Calculated properties

Within r²SCAN, the (100) surface of SrO3 (Aea2) (11.7 Å film) is found to have a conduction band minimum below the vacuum level of 1.45 eV.
SnCaTeO6(11-20) surface (P312) (7.9 Å thick) was studied in PBEsol, where its conduction band minimum below the vacuum level equals 5.56 eV.
MnKF3(001) surface (P2_1/m) (8.8 Å thick) was studied in LDA+U (remark: not the ground state), where its conduction band minimum below the vacuum level equals 2.42 eV.
SnCd2O4(010) surface (C2/m) (8.2 Å thick) was studied in mBEEF, where its conduction band minimum below the vacuum level equals 4.80 eV.
Within HSE06, TlAg2NaSe2(11-20) surface (P-3m1) (11.1 Å thick) is found to have a conduction band minimum below the vacuum level of 3.75 eV.
K2HOBr(100) surface (P2_1/m) (6.3 Å thick) was studied in PBE0@PBE, where its conduction band minimum below the vacuum level equals 0.65 eV.
Within sX-LDA, a (0001)-cut slab of AcAt3 (ca. 12 Å thick, outermost astatine exchanged for iodine) is found to have a conduction band minimum below the vacuum level of 3.25 eV.
A nanosheet of CrClBr2 (C2/m) (thickness 1 layer) was studied in LDA, where its conduction band minimum below the vacuum level equals 5.02 eV.
HgP2(001) surface (P4_32_12) (19.6 Å thick) was studied in HISS, where its conduction band minimum below the vacuum level equals 3.13 eV.
Within r2SCAN+D3(BJ)-ATM, the neutral point defect Ge_S (site 3 of 3) in a sheet of InGeS3 (calculated in a cell of 30 atoms) (remark: doubtful) is found to have a conduction band minimum below the vacuum level of 4.63 eV.
NiSrF6(11-20) surface (R-3m) (3.6 Å thick) was studied in HISS, where its conduction band minimum below the vacuum level equals 6.41 eV.
The (100) surface of ScSeS (P-1) (7.4 Å film) was studied in AM05, where its conduction band minimum below the vacuum level equals 3.62 eV.
Within r²SCAN, LaOH(110) surface (F-43m) (7.9 Å thick) is found to have a conduction band minimum below the vacuum level of 0.91 eV.
Within r2SCAN+rVV10, a nanosheet of ordered InTe0.5Se0.5 (P-3m1) (2 monolayers) is found to have a conduction band minimum below the vacuum level of 4.50 eV.
Within r2SCAN+rVV10, ordered Rb0.5Li0.5Cl(100) surface (P4/nmm) (4.7 Å thick) is found to have a conduction band minimum below the vacuum level of 1.11 eV.
The (010) surface of Rb2AgNbS4 (Fddd) (10.1 Å film) was studied in HSE06, where its conduction band minimum below the vacuum level equals 3.11 eV.